Calculated properties

[r²SCAN+rVV10] BaWS4 (I41/a): magnetic moment = 0.00 μ_B/atom
[r²SCAN+rVV10] Zn2AuSbO6 (Ibca): mean atomic volume = 11.7 A^3/atom
[r²SCAN+rVV10] monoclinic SnNb₂O₅ (#12): D_calc = 5.18 g cm⁻³, formation energy with respect to competing phases = 81 meV per atom, E_coh = 6.39 eV per atom, DOS at the Fermi level = 0.13 per eV per atom
[the learned potential PET-MAD, at its own relaxed structure and not DFT's] Sc6Ir2B (P2/m): equilibrium volume predicted by a machine-learned interatomic potential = 18.59 A^3/atom, formation energy from a machine learning potential at its own optimized geometries = -0.588 eV per atom, energy relative to competing phases from a machine-learning potential at its own optimized geometries = 190 meV per atom